Computed values

| formula | system | theory | remark | result |
|---|---|---|---|---|
| Cl occupying the oxygen site in amorphous 5:1:6 In-Ga-Zn oxide | at an O site originally bonded to Ga at 1.84 Å, In at 2.06 Å, In at 2.16 Å, Fermi level at the conduction band minimum, against ½Cl2 and ½O2 | HSE | a learned potential made the glass; not checked against measurements; one site in one model; the ion has left its site, so it's more like an interstitial near a neutral vacancy | ΔE<sub>f</sub> (charge -1) 3.09 eV |
| CHCHCHC adsorbed on the Al/Rh termination of RhAl(110) | - | rev-vdW-DF2 | this method missed its lab check | formation energy referenced to gas-phase CH<sub>4</sub> and H<sub>2</sub> 5.27 eV |
| Ti(HN(CH3)2)(N(CH3)2)2Cp(NH) adsorbed on N/Ti-terminated TiN(100) | - | r2SCAN+rVV10//rev-vdW-DF2 | the same calculation in rev-vdW-DF2 missed its lab check | formation energy w.r.t. Ti(s) + CH<sub>4</sub>(g) + NH<sub>3</sub>(g) + H<sub>2</sub>(g) 7.54 eV |
| CH<sub>3</sub>CH<sub>2</sub>CH<sub>2</sub>CH on the (0001) surface of cobalt | - | RPBE//rev-vdW-DF2 | the same calculation in rev-vdW-DF2 missed its lab check | formation energy referenced to gas-phase CH<sub>4</sub> and H<sub>2</sub> 3.88 eV |